First-principles data

Crystal; System; Theory; Remark; Smallest bonded Si–N distance [Å]; Length of the longest silicon–nitrogen bond [Å]; d(Si–O_ads) [Å]
a-Si₃N₄ with 4.3 NH₂/nm² and 4.3 NH/nm²; "surface Si atom (bonded to 3 N, and to O of the adsorbate; 2.3 Å below the adsorbate-free surface's top heavy atom) beside reacted O2 (split into O (on N) and O (on Si)), adsorbed at an areal density of 0.86/nm²"; r2SCAN+rVV10; "one small patch, and a learned potential made the glass; the surface is metastable, as it has a lower form; other products may be lower"; 1.69; 1.74; 1.67